DFT results

HISS gives regular hafnium-oxygen bond near the interface of amorphous HfO₂ on amorphous In₂O₃ (2.0 Å into the amorphous HfO2 from interface 1, total charge 0, reaction: among the atoms of Hf-O + HF, a step that breaks In-O, In-O, In-O, In-O, In-O, Hf-O, Hf-O, Hf-F, Hf-O, Hf-O and Hf-F and forms In-O, In-O, In-O, In-O, Hf-O, Hf-O, Hf-F, Hf-F, Hf-O and Hf-O) (remark: one path at one site in one model; a more direct path may be much lower; may include a change elsewhere in the stack; not checked against measurements) an energy of the transition state relative to the neutral site alone and HF in the gas of 0.32 eV.
RPBE gives regular indium-oxygen bond near the interface of amorphous Al₂O₃ on amorphous In₃GaZn₂O₈ (1.7 Å into the amorphous In3GaZn2O8 from interface 1, total charge 0, reaction: among the atoms of In-O + HF, a step that breaks In-O, Zn-O, O-Al and O-H and forms Ga-F, In-O, In-O and O-H) (remark: one path at one site in one model; a more direct path may be much lower; not checked against measurements) an energy of the transition state relative to the neutral site alone and HF in the gas of 1.55 eV.